DFT results

[PBEsol] NaCl-type AgCl (001) surface, 10.9 Å thick: γ_surf = 0.20 J/m²
[PBEsol] SnGeSb2Te5 (010) surface in Cm, 6.2 Å thick (remark: doubtful: it includes the strain energy of another functional's geometry): γ_surf = 0.20 J/m²